First-principles data

- O at an interstitial site in amorphous In-Ga-Zn oxide (In:Ga:Zn = 2:1:2 at. ratio), site relaxing to a peroxide at q = 0, with O–Ga = 1.98 Å and O–In = 2.24 Å on one O, O–Zn = 1.95 and 1.99 Å on the other: HISS (remark: a learned potential made the glass; not checked against measurements, and a related check on crystals missed; one site in one model) charge-state transition level (0/2-) under the CBM 1.25 eV, charge-state transition level (0/2-) referenced to the VBM 1.89 eV
- bare Ir(111) surface, Ru atom (in C10H8Ru; bonded to 10 C, and to 2 Ir of the surface) of reacted RuCp2 (split into C10H8Ru (on Ir) and 2 × H (on Ir)), adsorbed at an areal density of 0.98/nm²: r2SCAN ΔSCF on r2SCAN+rVV10 geometries (remark: not checked against measurements; other products may be lower; less sure for a transition metal in a compound) core-level Ru 3d5/2 binding-energy shift (relative to Ru bonded to 10 C in gaseous RuCp2, after adding the adsorbate-free surface's work function) 0.48 eV, initial-state part of the Ru 3d5/2 shift (relative to Ru bonded to 10 C in gaseous RuCp2, after adding the adsorbate-free surface's work function) 3.20 eV, final-state (screening) part of the Ru 3d5/2 shift (relative to Ru bonded to 10 C in gaseous RuCp2, after adding the adsorbate-free surface's work function) -2.72 eV
- thermal ALD of Mo on Mo(110) from MoOF4, then N2H4, doses: 10 Pa for 2 s then 100 Pa for 10 s, with 5 s purges: a mean-field microkinetic model on RPBE//rev-vdW-DF2 (worse than guessing on published processes) (remark: this model missed its lab check; saturation is unsure, as dense layers rebuild the surface; etching; that may be false, as this functional puts deposition too far uphill; etching may be this functional's error) net Mo gain per ALD cycle at a substrate temperature of 400 °C -0.81 atoms/nm²
- monoclinic hafnia in P21/c, substitutional Re impurity at the Hf site, net magnetization 1 μB (q = -2), 0 μB (q = -3), metastable geometry for q = -2: r2SCAN (remark: one charge is never the lowest (negative U); such values missed their lab check) energy released on relaxing charge state -2 from the equilibrium geometry of charge state -3 to its own 0.80 eV, S_HR in charge state -2, from the geometry of charge state -3 20, effective phonon energy at charge -2, -2/-3 configuration coordinate 30 meV, energy released on relaxing charge state -3 from the equilibrium geometry of charge state -2 to its own 0.74 eV, S_HR in charge state -3, from the geometry of charge state -2 19, effective phonon energy at charge -3, -2/-3 configuration coordinate 30 meV